Simulation summary

| Formula | Space group | Method | Result |
|---|---|---|---|
| barium calcium rhodium oxide Ba3CaRh2O8 | P-3m1 | PBEsol+DMFT | largest lasting moment of a d shell in the paramagnet 0.651 μB; largest instantaneous moment of a d shell 1.377 μB |
| lanthanum chromium phosphide La6Cr6P17 | Fmm2 | DFT-PBE | largest spin moment on one atom 2.930 μB |
| CrRhPtPd intermetallic | P4mm | DFT (LDA) | density of states within about 0.4 eV of the Fermi level 1.082 states/eV per atom; largest spin moment on one atom 1.641 μB |
| Pd12AuSn3 intermetallic | P4/mmm | AM05 | reflectance at 589 nm 63.03 %; refractive index at 589 nm 2.900; extinction coefficient at 589 nm 4.021; refractive index at 193 nm 1.432; extinction coefficient at 193 nm 1.639 |